Simulation summary

K<sub>2</sub>Mn<sub>2</sub>Ge<sub>2</sub>O<sub>7</sub> (space group No. 162) / PBE+U / lattice constant a 5.407 Å / lattice constant c 6.979 Å